DFT results

Calculations on Ru₃Co₅Si₂Ge₂ (Pmm2) with PET-OMat-S (machine-learned potential) yield an E_f of -0.14 eV/atom.